{"formula": "W3AlMo2N6", "sg": "Cm", "xc": "AM05", "remark": "doubtful: it includes the strain energy of another functional's geometry", "energy of mixing ΔE_mix (reference states: WMoN₂ and WAlN₂, both in space group Cm) [meV/atom]": -2.085}